Simulation summary

(OH + H)/Si(100)-(2×1) (1 OH and 1 H per dimer, all OH on the same side of the row), reaction OH* + aniline → NHPh* + H2O, in-plane cell area 1.18 nm²
functional: rev-vdW-DF2//r2SCAN+rVV10
remark: r2SCAN+rVV10 missed its lab check on barriers
activation energy E_a referenced to the adsorbed state: 1.48 eV
E_TS − E(separated reactants): 0.72 eV

RuAl (space group Pm-3m, no. 221), (112)[-1-11] shear loading, all other σ_ij = 0
functional: r2SCAN meta-GGA
bond length d of the most stretched Ru–Ru pair at a shear strain of 17.5%: 3.288 angstrom
bond length d of the most stretched Ru–Ru pair at a shear strain of 21%: 3.353 angstrom

BF3 on a (2×2)-O overlayer at hcp hollows on Ru(0001), θ_O = 1/4 ML, intact molecule, surface coverage 0.99 nm^-2
functional: r2SCAN+rVV10
net Bader charge of the adsorbate: -0.02 e
Φ(with adsorbate) − Φ(without adsorbate): 0.82 eV

freestanding (101)-oriented HfO2 thin film 8 cation layers thick, cut from the ferroelectric orthorhombic Pca2_1 phase, polar axis along c, 1 NH3 adsorbed on each surface per 36 Å² cell
functional: r2SCAN+rVV10
remark: not checked against measurements; it may have no barrier to the lower form; sensitive to the arrangement of H; only metastable; the k-mesh can miss a band edge
bulk-referenced electron affinity (positive polarization face): 0.53 eV
EA (bulk band edge, negative polar face): 2.77 eV